Calculated properties

Crystal & Space group & Case & Method & Remark & Result \\
\hline
LiNbO3-type lithium tantalate & - & +2% uniaxial strain along [1-100] & r²SCAN & doubtful & conduction-band effective mass 0.94 m0 \\
Ga2CrTeO8 & Cmmm & +2.4% biaxial strain in the (001) plane & GGA-PBEsol & - & average volume per atom 10.6 Å³/atom \\
LuIn3C3 & P63/mmc & - & HSE & - & conduction-band effective mass 0.11 m0 \\
ZrNbSi2Bi2 & P4mm & +1.2% uniaxial strain along [001] & mBEEF & - & calculated bandgap energy 0.00 eV \\
In2Sc3BN6 & Pm & - & GGA-PBEsol & doubtful & hole effective mass (harmonic mean over directions) 0.709 m0 \\
TiPd3 & Pmmn & +3% biaxial strain in the (001) plane & DFT-LDA & - & calculated bandgap energy 0.00 eV \\
Sc3Ga2Al3P8 & Cmm2 & -0.8% biaxial strain in the (001) plane & PET-MAD-S 1.6 (machine-learned potential) & - & total energy per atom referenced to zero strain 0.902 meV per atom; ⟨σ∥⟩ (tension positive) -0.788 GPa \\
Mo5Ru & C2/m & - & HSE12s & - & average DOS within approximately ±0.2 eV of the Fermi level 0.590 states/eV per atom \\